Simulation summary

| crystal | symmetry | system | method | remark | principal ¹⁹F hyperfine value (smallest in size) [MHz] | principal ¹⁹F hyperfine value (middle in size) [MHz] | principal ¹⁹F hyperfine value (largest in size) [MHz] | core-polarization part of the isotropic ¹⁹F hyperfine coupling [MHz] |
|---|---|---|---|---|---|---|---|---|
| beta-Ga2O3 | C2/m | F on O's site next to a vacancy of Ga, charge -1, spin 1/2, on the Ga site with 4 O at a mean 1.84 Å and the O site with 3 Ga at a mean 1.91 Å, about Cs symmetry, nucleus: F with 2 Ga at 1.95 to 1.96 Å, part of the defect, 7.44 Å from the atom with the most spin | HSE | in a test radical the isotropic part was over 25% off the all-electron value | -0.12 | 0.40 | 0.65 | -0.02 |